Task: estimate the DFT (r2SCAN) result for Ti2InS [R3m].
Answer: lowest zone-center optical phonon frequency (negative if imaginary) 88.51 cm⁻¹

Q: What does PET-MAD-S 1.6+D3(BJ) (machine-learned potential) give for ordered GaTe<sub>0.5</sub>Se<sub>0.25</sub>S<sub>0.25</sub> [R3m]?
A: The lowest zone-center optical phonon frequency (negative if imaginary) is 20.35 cm⁻¹.